First-principles data

Sc6CuSe2 in P-62m was studied in DFT (r2SCAN), where its absorption of a small sphere in water (400 to 700 nm) equals 21 μm²/μm³ and its absorption of a small sphere in water (700 to 1350 nm) equals 5.9 μm²/μm³.
tetragonal KLiAgPS<sub>4</sub> in I-4, tetragonal was studied in DFT (r2SCAN), where its volume equals 22 Å³ per atom.
rhombohedral Co<sub>2</sub>Sn<sub>3</sub> in R-3c, rhombohedral was studied in DFT (r2SCAN), where its electrons per atom (filled shells, Co 3d) equals 8.0, its band centre from the Fermi level (filled shells, Co 3d) equals -1.79 eV, its electrons per atom (filled shells, Sn 5s) equals 1.6, its band centre from the Fermi level (filled shells, Sn 5s) equals -7.23 eV, its electrons per atom (filled shells, Sn 5p) equals 2.6 and its band centre from the Fermi level (filled shells, Sn 5p) equals -3.12 eV.
Within DFT (r2SCAN), orthorhombic Cu<sub>2</sub>Al in Cmcm, orthorhombic is found to have a wavelength (dip in reflectance) of 620 nm and a reflectance (dip in reflectance) of 42 %.
orthorhombic InCmS<sub>3</sub> in Pmc2<sub>1</sub>, orthorhombic was studied in DFT (r2SCAN), where its electron mass (along a) equals 0.42 m_e, its electron mass (along c) equals 1.3 m_e and its electron mass (along b) equals 1.5 m_e.
monoclinic Sr<sub>2</sub>PaScBi<sub>4</sub> in P2/m, monoclinic was studied in r²SCAN + spin-orbit coupling, where its valence spin splitting equals 0.00 meV, its valence spin splitting coefficient α equals 0.00 eV Å, its conduction spin splitting equals 0.00 meV and its conduction spin splitting coefficient α equals 0.00 eV Å.
Within DFT (r2SCAN), monoclinic NbW<sub>4</sub> in C2/m, monoclinic is found to have an elastic constant (C46) of -19.9 GPa.
Nb4SiC2P in P-6m2 was studied in DFT (r2SCAN), where its shear modulus equals 132 GPa, its Young's modulus equals 331 GPa, its Poisson ratio equals 0.25, its density equals 6.84 g/cm³, its hydrostatic bulk modulus equals 224 GPa and its universal anisotropy index equals 0.68.